Simulation summary

Task: estimate the r²SCAN result for migration of the Be interstitial in HfO2 (Pca21, orthorhombic) (path: the lowest for long-range travel along one line, charge +2) (remark: not checked against measurements).
Answer: migration barrier at a hydrostatic volume change of -1.5% 0.866 eV, migration barrier at a hydrostatic volume change of +1.5% 0.879 eV, migration barrier at -2% biaxial strain in the (001) plane 0.832 eV, migration barrier at +2% biaxial strain in the (001) plane 0.884 eV, migration barrier at -1% strain under uniaxial stress along [100] 0.855 eV and migration barrier at +1% strain under uniaxial stress along [100] 0.888 eV

Task: estimate the transition-state theory on rev-vdW-DF2//r2SCAN+rVV10 result for the reaction W(CO)6 → W(CO)5* + CO on amorphous SiO2 film surface with an areal OH density of 4.1/nm² (supercell area 1.45 nm², p_gas = 10 Pa) (remark: this method missed its lab check on sticking probabilities; one patch of a glass that a learned potential made; the slab has a lower form).
Answer: log10 of the net rate per site in s⁻¹, ignoring competing reactions (150 °C) -9.9, log10 of the net rate per site in s⁻¹, ignoring competing reactions (250 °C) -8.1, log10 of the net rate per site in s⁻¹, ignoring competing reactions (350 °C) -6.9 and log10 of the net rate per site in s⁻¹, ignoring competing reactions (450 °C) -6.0